{"formula": "protonolysis reaction Pt(NH2)F5(g) + NH3(g) → Pt(NH2)2F4(g) + HF(g)", "xc": "PW6B95-D3(BJ)//ωB97X-D3(BJ)", "remark": "the same calculation in ωB97M-V missed its lab check on activation energies; strong spin-orbit coupling is left out", "enthalpy barrier at 298 K with respect to the free reactants on the triplet potential energy surface [kJ mol⁻¹]": 1.4}
{"formula": "conversion of HBr and Zn(OH)(TeH)(H2O)2 to ZnBr(OH)(H2O)2 and TeH2 in an aqueous medium", "case": "1 molar in pure water, molecules treated as undissociated, explicit solvent omitted", "xc": "r2SCAN-D4/SMD//B3LYP-D4", "remark": "checked against only a few measurements", "Gibbs free energy of reaction at 25 °C [kJ mol⁻¹]": -48.3}
{"formula": "reaction ZrI* + H* → Zr* + HI* on Si-terminated ZrSi2(021) (axes c < a < b)", "xc": "rev-vdW-DF2", "remark": "this method missed its lab check; the path's real top is probably higher; probably too high; only an estimate, as no saddle converged", "transition-state energy relative to the separately adsorbed reactants [eV]": 2.60}
{"formula": "reaction RuCp2* → Ru(cyclo[CCHCHCHCH])(Cp)* + H* on Ru(10-15) precovered with 1.8 (Cp) per nm²", "case": "cell cross-section 1.69 nm^2", "xc": "rev-vdW-DF2", "remark": "this method missed its lab check on clean surfaces' barriers", "transition-state energy referenced to the vapour-phase reactant [eV]": -2.22}
{"formula": "β-Si3N4(0001) with 6.0 NH2 and 6.0 NH per nm²", "case": "etch step (*N)2HfF2 + HF(g) + H2O(g) → (*N)HfF3 + *NH + H2O(g) (HF breaking the Hf-N back bond, with H2O as the proton's relay; once the site has reacted with 1 HF; Hf in place of the reacting Si atom; the site also has a dative bond to *NH; the site also has a dative bond to *NH2), 1.50 nm² cell", "xc": "HSE06-D3(BJ)//r2SCAN+rVV10", "remark": "not checked against measurements; a proton is already shared or passed in the adsorbed state", "coadsorption energy E_coads of both reactant molecules (negative = bound) [eV]": -1.39}
{"formula": "triclinic Ge4Se3S", "sg": "#2", "case": "Mo interstitial (Mo_i), atomically ordered alloy", "xc": "r2SCAN+rVV10 with HSE06 band edges", "remark": "a lower state may be missing; a further charge may be stable", "upper limit of the stable charge-state range [e]": 3, "lowest stable charge state [e]": -2}
{"formula": "diffusion of sulfur in bulk iridium", "xc": "rev-vdW-DF2", "remark": "the same calculation in r2SCAN missed its lab check", "diffusion barrier of the S_IrV_Ir pair [eV]": 1.92}
{"formula": "zinc-blende InP", "sg": "F-43m", "case": "P on In's site next to a vacancy of In, charge -1, Cs symmetry", "xc": "HSE06 at r2SCAN's lattice", "remark": "further local modes may be missing", "d_min(P–P) at the defect (cell of 64 lattice sites, single k-point) [Å]": 2.195}
{"formula": "8-cation-layer α-Al2O3(01-12) slab (corundum, R-3c) in vacuum", "case": "2×2 surface cell of 97 Å² with 1 La on Al sites in the outermost cation layer, unterminated, Miller indices referred to a 4.8 × 4.8 × 13.0 Å cell", "xc": "r2SCAN+rVV10", "remark": "not checked against measurements", "mean Δ bond vector, doped vs undoped, in cation layer 1 from the dopant-side face [Å]": 0.19, "mean Δ bond vector, doped vs undoped, in cation layer 2 from the dopant-side face [Å]": 0.07, "mean Δ bond vector, doped vs undoped, in cation layer 3 from the dopant-side face [Å]": 0.02, "mean Δ bond vector, doped vs undoped, in cation layer 4 from the dopant-side face [Å]": 0.01, "mean Δ bond vector, doped vs undoped, in cation layer 5 from the dopant-side face [Å]": 0.00, "mean Δ bond vector, doped vs undoped, in cation layer 6 from the dopant-side face [Å]": 0.00}
{"formula": "F_i defect in amorphous Ga-Zn oxide, cation ratio Ga:Zn = 1:2", "case": "site mean, EF set to the CBM, μ = ½E(F2)", "xc": "DFT (r2SCAN)", "remark": "a learned potential made the glass; not checked against measurements", "ΔEf (charge -1) [eV]": -3.53}
{"formula": "gallium vacancy near the heterointerface of pseudomorphic Al0.25Ga0.75N grown on GaN(0001)", "case": "1.6 Å into Al0.25Ga0.75N from interface 1, Ga-face (0001) GaN against Al0.25Ga0.75N, site bonded to 4 N", "xc": "DFT (r2SCAN)", "remark": "one site in one model; a metastable level in HSE06; the defect moves or rebonds away from this site; the same calculation in HSE06 missed its lab check", "+3/+2 CTL relative to the GaN VBM [eV]": 0.39}
{"formula": "reaction of H3PO4 with Sn(OH)–OSnOH (model compound for SnO) that cleaves the Sn–O linkage in aqueous solution", "case": "microsolvated by 3 extra waters, 1 mol/L etchant, metal binds the entering ligand first", "xc": "ωB97M-V/SMD//B3LYP-D4", "remark": "this method missed its lab check; the change with temperature is unreliable; rough, as its top isn't a saddle; the metal has fewer neighbors than in many solids, so may react far more easily than its film; the metal may hold too few waters; ωB97M-V's barriers on metals are below measured ones; forms with a further bridge, which can be much lower, were left out", "effective activation Gibbs energy at 80 °C (maximum rise above the lowest preceding minimum, reactants included) [kJ mol⁻¹]": 30.5, "log₁₀(k_TST/s⁻¹) per bond (80 °C, [etchant] = 1 M)": 8.4, "effective activation Gibbs energy at 160 °C (maximum rise above the lowest preceding minimum, reactants included) [kJ mol⁻¹]": 33.5, "log₁₀(k_TST/s⁻¹) per bond (160 °C, [etchant] = 1 M)": 8.9}